Formula	Space group	System	Theory	Work function [eV]
Ti5WGe2Si2(100) slab	Cmmm, no. 65	7.1 Å thick film	DFT-HSE06	3.9
Ti2TaMo3 intermetallic	P3m1, no. 156	(11-20)-oriented surface, 4.5 Å thick film	HSEsol	4.7
ytterbium ruthenium germanide (YbRu2Ge2)	I4/mmm, no. 139	(100)-oriented surface, 10.5 Å thick film	DFT-HSE06	4.3
calcium rhodium silicide (CaRhSi)	P4/nmm, no. 129	(100)-oriented surface, 4.1 Å thick film	HISS	3.3
YScPd2Ga2 intermetallic	P-3m1, no. 164	(11-20)-oriented surface, 8.8 Å thick film	MS1	4.1
niobium nitride (Nb3N)	Pnma, no. 62	(100)-oriented surface, 13.7 Å thick film	DFT-HSE06	3.6
Zr2Co2Sn intermetallic	P4/mbm, no. 127	(100)-oriented surface, 7.1 Å thick film	MGGAC	3.6
TaRh2Zn intermetallic	I4/mmm, no. 139	(100)-oriented surface, 6.1 Å thick film	DFT-HSE06	4.5
FeCo6Ga3	P21/m	(010) surface, 6.0 Å film	DFT-PBEsol	4.9
Ba2AuCu intermetallic	-	thin (11-20)-oriented layer, thickness ≈ 9 Å, Hg substituted for the outermost Au	SCAN+rVV10	2.7
lanthanum gold germanide (LaAuGe)	P-6m2, no. 187	(11-20)-oriented surface, 11.0 Å thick film	DFT-HSE06	3.7
yttrium nickel gallium silicide (Y3NiGa3Si2)	P-62m, no. 189	(10-10)-oriented surface, 17.6 Å thick film	DFT-HSE06	3.0